Computed values

| crystal | symmetry | case | method | remark | In–N nearest-neighbour bond length for charge +1 [angstrom] | In displacement from the ideal lattice site, charge state +1 [angstrom] | In–N nearest-neighbour bond length for charge 0 [angstrom] | In displacement from the ideal lattice site, charge state 0 [angstrom] |
|---|---|---|---|---|---|---|---|---|
| YAl3N4 | Cm | In on Y's site, an ordered alloy | HSE06 | this charge state isn't settled | 2.08 | 0.16 | 2.07 | 0.05 |